DFT results

SiO₂ on strained Si₀.₅Ge₀.₅(001), lattice-matched in-plane to Si, Si dangling bond (backed by two Si and one Ge, a model of the Pb1 centre) near the interface, 1.0 Å into the Si0.5Ge0.5 from interface 1, total charge +1, reaction: Si-H + H in a bond of the channel → bare Si + H2 by DFT-HSE06 (remark: one path at one site in one model; the reactants have a lower arrangement; this method missed its lab check) => energy of the initial state relative to the neutral dangling bond alone, H2 in the gas and a hole at the valence edge of Si0.5Ge0.5 0.36 eV
aqueous oxidation of the Si-H bond of Si(SiH3)(NH2)(OH)-H (a cluster model of silicon with nitrogen) by HO2⁻, 3 extra explicit H2O, [etchant] = 1 M, multistep oxidation pathway by PBE0-D3(BJ)/SMD//B3LYP-D4 (remark: this method missed its lab check; the change with temperature is unreliable; probably overstates the barrier, as another protonated group would leave first) => log10 of the Eyring rate per bond in s⁻¹ (80 °C, 1 mol/L of etchant) 6.1
fluorinated α-Al₂O₃(0001), θ(F) = 10.2 nm⁻², reaction Al(CO)* + CO(g) → Al(CO)2* at a top Al atom (originally bonded to 3 F and 3 O), surface: rebuilt, cell area: 1.37 nm² by rev-vdW-DF2//r2SCAN+rVV10 (remark: not checked against measurements; a state may be metastable; the starting site has a lower form; the surface has many rebuilt forms, and lower ones may exist) => reaction energy of the ligand's uptake 0.01 eV
perovskite-phase SrZrO₃, film orientation (001), biaxial strain +1%, space group Pnma (No. 62), pseudocubic frame with a ≤ b by DFT-PBEsol (remark: the same calculation in PBEsol on the r2SCAN+rVV10 structure missed its lab check) => optical permittivity along a 4.69, optical permittivity along b 4.69, optical permittivity along c 4.64
α-quartz SiO₂(0001) terminated by 9.7 geminal silanols per nm², after OH → F exchange of 6.3 per nm², periodic surface cell, 1.44 nm² in area by HSE06//r2SCAN+rVV10 => shift of the vacuum level from the unmodified surface (against the potential deep in the slab) 0.51 eV
InGaZnO₄ in the amorphous phase, O atom (bonded to 3 Ga; 2.89 Å from the defect) at an O vacancy holding one H (charge +1; as H on metal; the missing O was bonded to 1 In, 1 Ga and 1 Zn; nearest metals Ga at 1.8 Å, Zn at 2.1 Å, In at 2.4 Å, Zn at 3.0 Å and Ga at 3.5 Å) by LAK on r2SCAN geometries (remark: such values missed their lab check; a learned potential made the glass; includes a lasting rearrangement of the glass) => quadrupole coupling C_Q of ¹⁷O 5.68 MHz
cluster of 2 Co atoms on the bare TaC(100) surface, most stable cluster geometry obtained, surface reaction not included by r2SCAN+rVV10 (remark: this method missed its lab check; its magnetic state differs between methods) => binding energy per atom against isolated adatoms (positive if bound) 0.62 eV, energy to detach one atom as an isolated adatom 1.24 eV, binding energy per atom against free atoms (positive if bound) 3.60 eV
process SnH₃I(g) + e⁻ → SnH₂I(g) + H⁺(g) + 2e⁻ by B2GP-PLYP-D3(BJ)//ωB97X-D3(BJ) (remark: not checked against measurements) => thermochemical threshold energy at 0 K 16.57 eV
gaseous GeH3(OiPr), name: isopropoxygermane by binary-encounter-Bethe (BEB) theory on Hartree-Fock orbitals with an ωB97M-V threshold (remark: not checked against measurements) => total electron-impact ionization cross section at 10 eV 0.0232 Å², total electron-impact ionization cross section at 12 eV 0.250 Å², total electron-impact ionization cross section at 15 eV 1.32 Å², total electron-impact ionization cross section at 20 eV 4.29 Å², total electron-impact ionization cross section at 30 eV 8.89 Å², total electron-impact ionization cross section at 50 eV 12.7 Å²
tetragonal P42/nmc phase of ZrO₂ with 12.5% of its cations replaced by Ge atoms clustered on adjacent sites, Zr₂₈Ge₄O₆₄ supercell, cell shape and volume relaxed to zero stress by DFT-r2SCAN (remark: the same calculation in r2SCAN+rVV10 missed its lab check) => energy relative to the polar Pca21 phase -2.9 meV per formula unit
the gas-phase dissociative electron attachment e⁻ + AlHI2 → AlHI + I⁻ by B2GP-PLYP-D3(BJ)//ωB97X-D3(BJ) (remark: not checked against measurements) => thermochemical threshold energy at 0 K 0.54 eV
bare W(110), reaction MoOF4 → MoOF3* + F*, 1.13 nm² cell by r2SCAN+rVV10 (remark: this method missed its lab check on barriers; a lower path may exist; other bonds change too) => transition-state energy (relative to the separated reactants) -4.07 eV